Simulation summary

We ran r2SCAN+SOC on a neutral P-on-Pd antisite in BaPdCu5P2 in P4/mmm (36-atom cell, from the pure elements) (remark: doubtful: it includes the strain energy of another functional's geometry) and found that its formation energy is -0.19 eV.
We ran PBEsol on a neutral Te interstitial in Zr6RuTe2 in P31m (27-atom supercell, elemental reference states) and found that its formation energy is 2.49 eV.